Calculated properties

Formula; Case; Theory; Remark; Result
C11b MoSi₂ bicrystal with B-for-Si substitution at its (112)[1-10] symmetric tilt boundary; boundary loaded with 1.22 solute atoms per nm²; PBEsol + Landauer transport; "the same calculation in r2SCAN missed its lab check on pure metals' clean boundaries; may not be converged; sensitive to the cell, as the crystal has few channels"; "RA_doped − RA_clean 3.5 fΩ m²; specific resistance 17.2 fΩ m²; ⟨R⟩, average electron reflection probability 71.3 %; area-normalized Landauer conductance 0.04145 ×10¹⁵ S/m²"
fcc Cu Σ5 (210)[001] symmetric tilt grain boundary with Cl segregant; substituted for Cu, areal solute concentration 3.5 atoms/nm²; r2SCAN + Landauer transport; "this method missed its lab check on pure metals' clean boundaries; the solute changed the boundary's structure; may not be converged"; "RA_doped − RA_clean 0.636 fΩ m²; specific resistance 0.778 fΩ m²; ⟨R⟩, average electron reflection probability 47.4 %; area-normalized Landauer conductance 0.6095 ×10¹⁵ S/m²"
interstitial O at the asymmetric 40.5° grain boundary (5 -14 3)/(-5 -13 6) (Σ23) in bcc Mo; site ranked 2 of 86 from the most stable by a learned potential, 0.66 solute atoms per nm²; PBEsol + Landauer transport; the same calculation in r2SCAN missed its lab check on pure metals' clean boundaries; "RA_doped − RA_clean 0.047 fΩ m²; specific resistance 0.938 fΩ m²; average probability that an electron coming from the (5 -14 3) grain is reflected 54.4 %; average probability that an electron coming from the (-5 -13 6) grain is reflected 53.8 %; area-normalized Landauer conductance 0.5765 ×10¹⁵ S/m²"
tantalum on the Al sublattice at the Σ5 (210)[001] symmetric tilt grain boundary in L1₂-ordered Al₃Sc; boundary loaded with 0.89 solute atoms per nm²; PBEsol + Landauer transport; "the same calculation in r2SCAN missed its lab check on pure metals' clean boundaries; may not be converged"; "RA_doped − RA_clean 0.6 fΩ m²; specific resistance 2.08 fΩ m²; ⟨R⟩, average electron reflection probability 54.6 %; area-normalized Landauer conductance 0.2629 ×10¹⁵ S/m²"